GaAl7N8 [Cm], Ti_Al, ordered-alloy cell, site 4b, N coordination number 4, mean interatomic distance to these N atoms 1.89 Å by hybrid DFT (HSE06) (remark: this method missed its lab check) => highest stable charge q 1 e, lowest stable charge state -1 e
alpha-aluminium trifluoride [R-3c], O_i by DD-RSH-CAM (remark: a lower state may be missing; the carriers may be the host's own; a charge may not be stable; this method missed its lab check) => highest stable charge q 2 e
h-boron nitride, Mn_B by DD-RSH-CAM (remark: this method missed its lab check) => highest stable charge q 1 e
Al7BN8 [Cm], P_i, alloy with ordered site occupancies by hybrid DFT (HSE06) (remark: a lower state may be missing; a further charge may be stable; this method missed its lab check) => highest stable charge q 3 e, lowest stable charge state -3 e
rutile titanium(IV) oxide, Ti-site K by r²SCAN with HSE06 band edges => highest stable charge q 1 e, lowest stable charge state -3 e
2H-tungsten(IV) sulfide [P63/mmc], Li_W by r²SCAN+rVV10 with HSE06 band edges => highest stable charge q 0.00 e
α-tin(II) oxide [P4/nmm], Li_i by DD-RSH-CAM (remark: a lower state may be missing; this method missed its lab check) => highest stable charge q 1 e, lowest stable charge state 0.00 e
zinc monoxide (ZnO), As_O by DD-RSH-CAM (remark: a further charge may be stable; this method missed its lab check) => highest stable charge q 3 e, lowest stable charge state -1 e
aluminium arsenide (AlAs), Cr_i by r²SCAN with HSE06 band edges (remark: a lower state may be missing; a charge may not be stable; a further charge may be stable) => highest stable charge q 2 e
aluminium nitride (AlN), Li_Al by r²SCAN with HSE06 band edges => highest stable charge q 4 e, lowest stable charge state -2 e
Ge4Se3S [P-1], C_Ge, ordered alloy, Wyckoff position 2i, coordinated by 3 Se at an average distance of 2.55 Å by hybrid DFT (HSE06) (remark: a charge may not be stable) => highest stable charge q 2 e
In3AlAs4 [P-43m], Zn on In's site, an ordered alloy by hybrid DFT (HSE06) (remark: not checked against measurements) => highest stable charge q 0.00 e, lowest stable charge state -1 e
hafnium zirconate (HfZrO4) [P-1], B_i, alloy with ordered site occupancies by hybrid DFT (HSE06) (remark: a lower state may be missing; this method missed its lab check) => highest stable charge q 3 e, lowest stable charge state -1 e
cubic yttrium sesquioxide, Nb_Y, 8a site, CN = 6 (O), d_avg = 2.28 Å by r²SCAN with HSE06 band edges (remark: a further charge may be stable) => highest stable charge q 2 e, lowest stable charge state -1 e
adjacent Mo and Se vacancies in a freestanding 2H-MoSe2 monolayer by hybrid DFT (HSE06) (remark: a charge is only barely stable) => highest accessible stable charge state q 1 e, most negative stable charge state -2 e
ferroelectric lithium metaniobate [R3c], Ta_Nb by DD-RSH-CAM (remark: the carriers may be the host's own; a charge may not be stable; a further charge may be stable) => highest stable charge q 4 e
CuAu-ordered GaAlAs2 [P-4m2], Ge_Al, alloy with ordered site occupancies by DD-RSH-CAM (remark: a lower state may be missing; a further charge may be stable; this method missed its lab check) => highest stable charge q 1 e
β-carborundum, Zn_i by hybrid DFT (HSE06) (remark: a further charge may be stable; a lower state may be missing; this method missed its lab check) => highest stable charge q 2 e, lowest stable charge state 0.00 e
gallium(III) antimonide (GaSb), H_Sb by r²SCAN+rVV10 with HSE06 band edges (remark: a charge may not be stable; a further charge may be stable) => highest stable charge q 2 e
α-germanium(II) telluride [R3m], Fe_Ge by r²SCAN+rVV10 with HSE06 band edges (remark: this method missed its lab check) => highest stable charge q 0.00 e, lowest stable charge state -1 e
FeSi-type RuSi [P213], As on Si's site by DD-RSH-CAM (remark: a further charge may be stable; this method missed its lab check) => highest stable charge q 1 e, lowest stable charge state 0.00 e
β-Ga2O3 [C2/m], interstitial H by r²SCAN with HSE06 band edges (remark: a lower state may be missing) => highest stable charge q 1 e, lowest stable charge state 0.00 e
elemental silicon (Si), Nb_Si by hybrid DFT (HSE06) => highest stable charge q 1 e, lowest stable charge state -1 e
sapphire (aluminum(III) oxide), N_i by r²SCAN with HSE06 band edges (remark: a lower state may be missing; a further charge may be stable) => highest stable charge q 3 e
germanium (Ge), Zn_i by r²SCAN with HSE06 band edges (remark: a charge may not be stable; a lower state may be missing; this method missed its lab check) => highest stable charge q 2 e
rhombohedral Sb2Te3 [R-3m], F on Te's site, on the 3a site with 6 Sb neighbours at a mean 3.16 Å by DD-RSH-CAM (remark: a charge may not be stable; this method missed its lab check) => highest stable charge q 1 e, lowest stable charge state -1 e
sellaite (magnesium difluoride), As_i by r²SCAN with HSE06 band edges (remark: a lower state may be missing; the carriers may be the host's own; a charge may not be stable) => highest stable charge q 5 e
B-ditantalum pentoxide, Pb_Ta by r²SCAN with HSE06 band edges (remark: this method missed its lab check) => highest stable charge q 1 e, lowest stable charge state -3 e
sinoite (disilicon dinitride oxide), K_Si by hybrid DFT (HSE06) => highest stable charge q 2 e, lowest stable charge state -3 e
diarsenic triselenide (As2Se3) [C2/m], F_Se, 4i site, CN = 3 (As), mean d = 2.64 Å by DD-RSH-CAM (remark: this method missed its lab check) => highest stable charge q 1 e, lowest stable charge state -1 e
hafnium(IV) oxide (HfO2) [Pca21], Sr_Hf by hybrid DFT (HSE06) (remark: a further charge may be stable) => highest stable charge q 2 e, lowest stable charge state -2 e
zinc monoselenide (ZnSe), Ta_Zn by r²SCAN with HSE06 band edges (remark: a further charge may be stable) => highest stable charge q 3 e, lowest stable charge state 0.00 e